First-principles data

Compound	Symmetry	Case	Functional	Remark	Result	experiment
EuZnSe2	R-3m	-	DFT (PBE)	doubtful	density of states within about 0.2 eV of the Fermi level 0.529 states/eV per atom; spin polarisation near the Fermi level 86.99 %	-
Sb2TiAlO6	I4/m	at 12 GPa	MS2	-	density of states within about 0.2 eV of the Fermi level 0.272 states/eV per atom	-
Ge2Ga2Te5	P-3m1	-	r2SCAN meta-GGA	-	density of states within about 0.2 eV of the Fermi level 0.336 states/eV per atom	-
Ga2NP	P3m1	-	DFT (PBEsol)	-	density of states within about 0.2 eV of the Fermi level 0.088 states/eV per atom	-
titanium monoaluminide (TiAl)	P4/nmm	-0.5% uniaxial strain along [100]	rSCAN	doubtful: the cell isn't fully relaxed	density of states within about 0.2 eV of the Fermi level 0.891 states/eV per atom; mean Fermi velocity 2.689 10⁵ m/s; energy relative to the unstrained cell 0.277 meV/atom; uniaxial stress, positive in tension -0.758 GPa	-
Nb3Ga2	P4/mbm	-	DFT-LDA	-	density of states within about 0.2 eV of the Fermi level 0.419 states/eV per atom	-
zirconium diphosphide (ZrP2)	P6/mmm	on the lattice of YP2	LAK	-	density of states within about 0.2 eV of the Fermi level 0.491 states/eV per atom; mean Fermi velocity 8.033 10⁵ m/s	-
Ta3V	Cmmm	on the lattice of Ta3Nb	DFT (PBEsol)	-	density of states within about 0.2 eV of the Fermi level 1.558 states/eV per atom; mean Fermi velocity 3.629 10⁵ m/s	-
CoRhAl4	R-3m	-	DFT-LDA	-	density of states within about 0.2 eV of the Fermi level 0.501 states/eV per atom	-
CSi5	Imm2	at 2 GPa	DFT (PBE)	-	density of states within about 0.2 eV of the Fermi level 0.077 states/eV per atom	-
B1 scandium(III) nitride	-	-	WC	-	density of states within about 0.2 eV of the Fermi level 0.028 states/eV per atom; shear modulus (Hill average) 166.8 GPa; Young's modulus (Hill average) 397.1 GPa; elastic constant C11 428.6 GPa; elastic constant C12 106.4 GPa; elastic constant C44 170.7 GPa	-
NaCd4As3	R-3m	-	rVV10	-	density of states within about 0.2 eV of the Fermi level 0.042 states/eV per atom	-
Hf2Ta3C5	R-3m	+2% biaxial strain in the (0001) plane	r2SCAN meta-GGA	-	density of states within about 0.2 eV of the Fermi level 0.258 states/eV per atom	-
TiSnS2Se2	-	nanosheet, on the lattice of HfSnS2Se2	vdW-DF-cx	-	density of states within about 0.2 eV of the Fermi level 0.195 states/eV per atom	-
WO2Cl	P4/mmm	+1.6% biaxial strain in the (001) plane	AM05	doubtful	density of states within about 0.2 eV of the Fermi level 0.323 states/eV per atom	-
GeP2Te4	I-4m2	at 4 GPa	DFT (PBE)	doubtful	density of states within about 0.2 eV of the Fermi level 0.529 states/eV per atom	-
In2Al2NAs3	Pm	-	PBEsol+D3(BJ)	-	density of states within about 0.2 eV of the Fermi level 0.083 states/eV per atom	-
TaNbRu6	P4/mmm	+1.5% biaxial strain in the (100) plane	DFT (PBEsol)	-	density of states within about 0.2 eV of the Fermi level 1.170 states/eV per atom; energy relative to the unstrained cell 6.710 meV/atom; mean in-plane stress, positive in tension 5.125 GPa	-
β′-AgZn	-	-	LAK	-	density of states within about 0.2 eV of the Fermi level 0.248 states/eV per atom; mean Fermi velocity 14.86 10⁵ m/s	-
Be5Zn	P6/mmm	on the lattice of Be5Sc	RPBE	-	density of states within about 0.2 eV of the Fermi level 0.220 states/eV per atom	-
LaCu2Ge2	I4/mmm	at 8 GPa	DFT-LDA	-	density of states within about 0.2 eV of the Fermi level 0.265 states/eV per atom	-
AgCuPdSn	Pm	+2.4% biaxial strain in the (100) plane	r2SCAN meta-GGA	-	density of states within about 0.2 eV of the Fermi level 0.347 states/eV per atom; energy relative to the unstrained cell 7.037 meV/atom; mean in-plane stress, positive in tension 2.809 GPa	-
B2 CoFe	Pm-3m	-3.6% biaxial strain in the (001) plane, other dimensions held	DFT (PBEsol)	-	density of states within about 0.2 eV of the Fermi level 0.806 states/eV per atom; mean Fermi velocity 3.494 10⁵ m/s; spin polarisation near the Fermi level -64.71 %; largest spin moment on one atom 2.567 μB; energy relative to the unstrained cell 45.51 meV/atom; mean in-plane stress, positive in tension -19.69 GPa	unstrained CoFe (Pm-3m): ordered moment = 2.9 μB (for Fe, ordered alloy, neutron diffraction and magnetometer)
ordered Ba0.5Sr0.5NbO3	P4/mmm	on the lattice of BaSrPb2O6	DFT (PBEsol)	-	density of states within about 0.2 eV of the Fermi level 0.298 states/eV per atom	-